Simulation summary

amorphous multicomponent oxide with In, Ga and Zn cations in a mole ratio of 2:1:3, O atom (bonded to 2 In and 2 Zn; 2.33 Å from the defect) at an O vacancy holding one H (charge -1; as H on metal; the missing O was bonded to 2 In and 2 Zn; nearest metals Zn at 1.7 Å, In at 1.8 Å, Zn at 2.0 Å, In at 2.4 Å and In at 3.5 Å) | r²SCAN (remark: not checked against measurements; a learned potential made the glass; it may ionize in a larger cell; metals trap two of the electrons, and in HSE06 such forms are almost never as stable as charge +1; without the cell's charged background, about 0.2 eV higher per unit of positive charge; with the core hole its sign may differ) | initial-state O 1s binding-energy shift (relative to its element's mean in the defect-free film) 0.20 eV | initial-state O 1s binding-energy shift (relative to the same atom without the defect) 0.24 eV
a-InGaZnO4, O atom (bonded to 3 In; 3.32 Å from the defect) at an O vacancy with one H 2.3 Å away (charge -1; as H on metal; the missing O was bonded to 3 In and 1 Ga; the metals nearest to the vacant site are In at 1.9 Å, In at 1.9 Å, Ga at 2.1 Å, In at 2.6 Å and Ga at 3.6 Å) | r²SCAN (remark: not checked against measurements; a learned potential made the glass; it may ionize in a larger cell; metals trap two of the electrons, and in HSE06 such forms are almost never as stable as charge +1; without the cell's charged background, about 0.2 eV higher per unit of positive charge; with the core hole its sign may differ) | initial-state O 1s binding-energy shift (relative to its element's mean in the defect-free film) -0.62 eV | initial-state O 1s binding-energy shift (relative to the same atom without the defect) -0.07 eV
a-Ga-Zn-O (cation ratio Ga:Zn = 5:1), O atom (bonded to 2 Ga and 1 Zn; 2.69 Å from the defect) at an O vacancy holding one H (charge +1; as H on metal; the missing O was bonded to 2 Ga and 1 Zn; nearest metals Ga at 1.6 Å, Zn at 2.3 Å, Ga at 2.8 Å, Ga at 2.8 Å and Ga at 3.2 Å) | r²SCAN (remark: not checked against measurements; a learned potential made the glass; without the cell's charged background, about 0.2 eV higher per unit of positive charge; with the core hole its sign may differ) | initial-state O 1s binding-energy shift (relative to its element's mean in the defect-free film) -0.05 eV | initial-state O 1s binding-energy shift (relative to the same atom without the defect) 0.17 eV